Q: What does detailed balance with unit sticking on r²SCAN+rVV10//rev-vdW-DF2 give for IrO<sub>2</sub> on Ir(211) (remark: the same calculation in rev-vdW-DF2 missed its lab check on binding energies)?
A: The log10 of the desorption rate constant in s⁻¹ at 200 °C is -45.0, the log10 of the desorption rate constant in s⁻¹ at 300 °C is -34.0 and the log10 of the desorption rate constant in s⁻¹ at 400 °C is -26.3.